DFT results

Within RPA@r²SCAN, AlGaTe2 (P4/mmm) is found to have a mixing energy relative to GaTe and AlTe in the Fm-3m structure of -11.87 meV per atom.